Calculated properties

formula	symmetry	method	mean bond length at the Al site for 4-fold coordination [Å]
Al2InAs3	Cmc21	PBEsol	2.459